First-principles data

| Formula | Space group | Case | Functional | Remark | Result |
|---|---|---|---|---|---|
| MgZn7Se8 | F-43m | Co at the Mg position (Co_Mg), atomically ordered alloy, each species in equilibrium with its pure elemental phase | r2SCAN with HSE06 band edges | not checked against measurements | formation energy with the Fermi level at midgap 2.17 eV; thermodynamically stable charge state at EF = E_VBM + Eg/2 0.00 e |
| tetragonal BaTiO3 | P4mm | Ta at the Ba position (Ta_Ba), each chemical potential set to the energy per atom of the pure element | HSE06 | the perfect host is probably unstable at 0 K; a hybrid suits this metal reservoir poorly; not checked against measurements | formation energy with the Fermi level at midgap -0.27 eV |
| alpha-MoO3 | Pnma | interstitial Ar, with the pure elements as reservoirs | HSE06 | a lower state may be missing; not checked against measurements | formation energy with the Fermi level at midgap 4.18 eV; thermodynamically stable charge state at EF = E_VBM + Eg/2 0.00 e; formation energy (charge +2, Fermi level at VBM) 0.78 eV; formation energy (charge 0, Fermi level at VBM) 4.18 eV; formation energy (charge -1, Fermi level at VBM) 7.34 eV |
| Al2SbAs | P-4m2 | La at the Al position (La_Al), atomically ordered alloy, each species in equilibrium with its pure elemental phase | rev-vdW-DF2 with HSE06 band edges | not converged with the cell's size; not checked against measurements | formation energy with the Fermi level at midgap 0.11 eV; thermodynamically stable charge state at EF = E_VBM + Eg/2 0.00 e |
| 1T-HfS2 | - | K at the Hf position (K_Hf), each chemical potential set to the energy per atom of the pure element | r2SCAN+rVV10 with HSE06 band edges | a lower state may be missing; not checked against measurements | formation energy with the Fermi level at midgap 5.93 eV; thermodynamically stable charge state at EF = E_VBM + Eg/2 -3 e |
| InAl3P4 | P-43m | Fe at the Al position (Fe_Al), atomically ordered alloy, each species in equilibrium with its pure elemental phase | rev-vdW-DF2 with HSE06 band edges | not checked against measurements | formation energy with the Fermi level at midgap 2.37 eV; thermodynamically stable charge state at EF = E_VBM + Eg/2 0.00 e |
| InAlP2 | P-4m2 | Ni at the In position (Ni_In), each chemical potential set to the energy per atom of the pure element | r2SCAN with HSE06 band edges | not checked against measurements | formation energy with the Fermi level at midgap 1.37 eV; thermodynamically stable charge state at EF = E_VBM + Eg/2 -1 e |
| Ga3AlP4 | P-43m | Pd at the Al position (Pd_Al), atomically ordered alloy, each species in equilibrium with its pure elemental phase | r2SCAN with HSE06 band edges | not checked against measurements | formation energy with the Fermi level at midgap 2.46 eV; thermodynamically stable charge state at EF = E_VBM + Eg/2 -1 e |
| rock-salt PbSe | Fm-3m | K at the Pb position (K_Pb), each chemical potential set to the energy per atom of the pure element | HSE06 | not checked against measurements | formation energy with the Fermi level at midgap -1.16 eV; thermodynamically stable charge state at EF = E_VBM + Eg/2 -1 e; formation energy (charge -1, Fermi level at VBM) -0.80 eV |
| HfZrO4 | Cmmm | Pd interstitial defect (Pd_i), each chemical potential set to the energy per atom of the pure element | r2SCAN with HSE06 band edges | a lower state may be missing; not checked against measurements | formation energy with the Fermi level at midgap 3.63 eV; thermodynamically stable charge state at EF = E_VBM + Eg/2 1 e |
| zinc-blende CdS | F-43m | Br on S's site, with the pure elements as reservoirs | rev-vdW-DF2 with HSE06 band edges | not checked against measurements | formation energy with the Fermi level at midgap -0.32 eV; thermodynamically stable charge state at EF = E_VBM + Eg/2 1 e |
| rhombohedral LaAlO3 | - | Li at the Al position (Li_Al), each chemical potential set to the energy per atom of the pure element | r2SCAN with HSE06 band edges | not checked against measurements | formation energy with the Fermi level at midgap 4.00 eV; thermodynamically stable charge state at EF = E_VBM + Eg/2 -2 e |
| zinc-blende ZnS | F-43m | Pd interstitial defect (Pd_i), each chemical potential set to the energy per atom of the pure element | r2SCAN with HSE06 band edges | a lower state may be missing; not checked against measurements | formation energy with the Fermi level at midgap 1.93 eV; thermodynamically stable charge state at EF = E_VBM + Eg/2 0.00 e |
| WO3 | P21/c | Pd on W's site, with the pure elements as reservoirs | rev-vdW-DF2 with HSE06 band edges | not checked against measurements | formation energy with the Fermi level at midgap 10.04 eV; thermodynamically stable charge state at EF = E_VBM + Eg/2 -2 e |
| ordered inverse spinel Zn2SnO4 | P4_122 | Be at the Zn position (Be_Zn), Wyckoff 4a site with 6 O neighbours, mean distance 2.13 Å, chemical potentials set to the elemental phases | HSE06 | not checked against measurements | formation energy with the Fermi level at midgap -1.60 eV; thermodynamically stable charge state at EF = E_VBM + Eg/2 0.00 e; formation energy (charge +2, Fermi level at VBM) -2.42 eV; formation energy (charge +1, Fermi level at VBM) -2.04 eV; formation energy (charge 0, Fermi level at VBM) -1.60 eV |
| Al8SbAs7 | F-43m | Co at the Al position (Co_Al), ordered alloy, 16e Wyckoff site, As3Sb1 coordination, average bond length 2.49 Å, chemical potentials of the pure elements | r2SCAN with HSE06 band edges | not checked against measurements | formation energy with the Fermi level at midgap 1.93 eV; thermodynamically stable charge state at EF = E_VBM + Eg/2 -1 e |